Computed values

rhombohedral F3 Rh1 (space group #167) by DFT (r2SCAN) -> lattice constant a 4.879 Å, unit-cell edge length c 13.63 Å, crystallographic density D_x 5.670 g/cm^3, nearest-neighbor distance averaged over all atoms 1.985 Å, average distance from Rh to its 6 nearest neighbors 1.985 Å; vs expt.: a = 4.87, c = 13.55 Å
rhombohedral Hf1 O3 Zn1 (space group #148) by DD-RSH-CAM -> calculated direct band gap 7.308 eV
trigonal Nb1 S2 Se4 Sn2 (space group #156) by rVV10 -> average volume per atom 24 Å^3/atom
monoclinic Cs1 K2 O4 Rb1 (space group #5) by hybrid DFT (HSE06) -> calculated energy gap 3.8 eV